α-Al2O3 (R-3c), Cl on O's site next to Ga on Al's site, charge 0, spin 1/2, about C1 symmetry, nucleus: Al with 5 O at 1.78 to 2.00 Å and 1 Cl at 2.13 Å, 4.18 Å from the atom with the most spin / PBEsol on HSE06 geometries (remark: this charge is never the stable one; the isotropic part lacks core polarization) / a_iso(²⁷Al): 15.4 MHz / ²⁷Al anisotropic hyperfine constant b (A∥ = a + 2b): 0.63 MHz
hydroxyl-covered monoclinic HfO₂(001) with a bridging OH density of 7.6 × 10¹⁴ cm⁻², surface Hf atom (bonded to 6 O, and to N of the adsorbate; 1.1 Å below the adsorbate-free surface's top heavy atom) beside intact adsorbed HNMe2, θ = 0.95 nm⁻² / r²SCAN+rVV10 / length of the shortest hafnium–oxygen bond: 2.00 Å / longest Hf–O bond length: 2.27 Å / Hf(surface)-N(adsorbate) bond distance: 2.46 Å